Calculated properties

RbSc5Te8 [C2/m], +1% uniaxial strain along [100] by SOGGA11 -> theoretical direct band gap 0.620 eV
Ba1 Ge1 Ni2 [P6$_{3}$/mmc] by DFT (PBEsol) -> N(E) within ~0.2 eV of E$_{F}$ 0.785 states/eV per atom
Al1 Ca6 O2 Sn1 [Fm$\bar{3}$m], (001)-plane biaxial strain: -1.5% by PET-MAD-S 1.6 (machine-learned potential) -> volume 22.1 A^3/atom
C1 N3 V1 Zr3 [P4/mmm] by r2SCAN meta-GGA (remark: not the ground state) -> N(E) within ~0.2 eV of E$_{F}$ 0.339 states/eV per atom, DOS spin polarization near E$_{F}$ 37.86 %, maximum spin magnetic moment on a single atom 1.713 μ_B
C20H8S2 [P21/c], at 4.5 GPa by SCAN+rVV10 -> electron effective mass 2.58 m_e
Bi1 Ge1 Li1 S3 [P3m1] by HSE06 hybrid DFT -> c$_{33}$ 59.75 GPa, c$_{44}$ 4.53 GPa, Hill-averaged Poisson ratio 0.359
As1 Au1 Se4 [C2/c] by DFT (PBEsol) -> E$_{f}$ 0.06 eV atom⁻¹
Ga1 Ni5 P1 [P4/mmm] by DFT-LDA -> theoretical energy band gap 0.00 eV
K1 O3 Ru1 [P2$_{1}$/m] by HSE06 hybrid DFT -> net magnetization 0.20 μB per atom
Ge3 Se2 Te1 [P3m1] by r2SCAN+rVV10 -> Voigt–Reuss–Hill shear modulus 27.30 GPa, VRH Young's modulus 66.54 GPa, c$_{11}$ 106.1 GPa, c$_{12}$ 26.15 GPa, c$_{13}$ 24.29 GPa
CaPbTe2 [P4/mmm] by DFT (PBEsol) -> median of the optical transition energies 2.203 eV
Sc8AlInBi2N4 [Imm2], +2% biaxial strain in the (001) plane by r2SCAN meta-GGA -> volume 17.7 A^3/atom
titanium(IV) selenide [P6$_{3}$mc], biaxially strained by +1.6% in the (0001) plane, cell otherwise fixed by r2SCAN+D3(BJ) -> N(E) within ~0.2 eV of E$_{F}$ 0.234 states/eV per atom, ΔE vs. the undeformed cell 4.688 meV atom⁻¹, average in-plane stress (tensile positive) 2.223 GPa
C$_{2}$HCl$_{5}$ [Pnma], [001] axis strained uniaxially by +2.4% by HSE06+D3(BJ) -> theoretical energy band gap 6.09 eV
CoCrF6 [R-3] by DFT (PBEsol) -> N(E) within ~0.2 eV of E$_{F}$ 0.740 states/eV per atom, DOS spin polarization near E$_{F}$ -100 %, maximum spin magnetic moment on a single atom 2.867 μ_B
Al4 Pt2 Ti1 W1 [Pmm2] by DFT (PBEsol) -> E$_{f}$ -0.48 eV atom⁻¹